AgCrHfS₄ [Imma, no. 74] was studied in r2SCAN shifted to the HSE06 gap, where its calculated absorption edge offset above Eg equals 0.12 eV, its direct optical absorption onset E_onset at 10 μm⁻¹ equals 2.38 eV, its α_dir(589 nm) equals 4.9 per μm and its maximum theoretical PV efficiency for a 0.5-micrometer-thick absorber (direct absorption only) equals 26.0 %.

Within r2SCAN+U shifted to the HSE06 gap, MgCr₃O₉ [Cc, no. 9] is found to have a calculated absorption edge offset above Eg of 0.01 eV, a direct optical absorption onset E_onset at 10 μm⁻¹ of 2.37 eV, an α_dir(589 nm) of 0.00 per μm and a maximum theoretical PV efficiency for a 0.5-micrometer-thick absorber (direct absorption only) of 16.3 %.

KIBr [I4/mmm, no. 139] was studied in r2SCAN+rVV10 shifted to the HSE06 gap, where its calculated absorption edge offset above Eg equals 0.42 eV, its direct optical absorption onset E_onset at 10 μm⁻¹ equals 3.08 eV, its α_dir(589 nm) equals 0.00 per μm and its maximum theoretical PV efficiency for a 0.5-micrometer-thick absorber (direct absorption only) equals 4.0 %.

Within r2SCAN+rVV10 shifted to the HSE06 gap, C₁₄H₁₂CoN₄O₅ [C2/m, no. 12] is found to have a calculated absorption edge offset above Eg of 0.16 eV, a direct optical absorption onset E_onset at 10 μm⁻¹ of 4.36 eV, an α_dir(589 nm) of 0.00 per μm and a maximum theoretical PV efficiency for a 0.5-micrometer-thick absorber (direct absorption only) of 16.3 %.

Within r2SCAN+rVV10 shifted to the HSE06 gap, Ba₄As₂BrCl [P2/m, no. 10] is found to have a calculated absorption edge offset above Eg of 0.04 eV, a direct optical absorption onset E_onset at 10 μm⁻¹ of 2.44 eV, an α_dir(589 nm) of 7.6 per μm and a maximum theoretical PV efficiency for a 0.5-micrometer-thick absorber (direct absorption only) of 27.4 %.

RbLuFeO₃ [Cmcm, no. 63] was studied in r2SCAN+U shifted to the HSE06 gap, where its calculated absorption edge offset above Eg equals 0.30 eV, its direct optical absorption onset E_onset at 10 μm⁻¹ equals 3.93 eV, its α_dir(589 nm) equals 0.00 per μm and its maximum theoretical PV efficiency for a 0.5-micrometer-thick absorber (direct absorption only) equals 7.0 %.

Within r2SCAN shifted to the HSE06 gap + SOC, AcBiOS₂ [P4/nmm, no. 129] is found to have a calculated absorption edge offset above Eg of 0.00 eV, a direct optical absorption onset E_onset at 10 μm⁻¹ of 1.43 eV, an α_dir(589 nm) of 46 per μm and a maximum theoretical PV efficiency for a 0.5-micrometer-thick absorber (direct absorption only) of 25.7 %.

Within r2SCAN shifted to the HSE06 gap, Ra₃Bi₂O₆ [I4/mmm, no. 139] is found to have a calculated absorption edge offset above Eg of 0.58 eV, a direct optical absorption onset E_onset at 10 μm⁻¹ of 2.92 eV, an α_dir(589 nm) of 4.1 per μm and a maximum theoretical PV efficiency for a 0.5-micrometer-thick absorber (direct absorption only) of 15.8 %.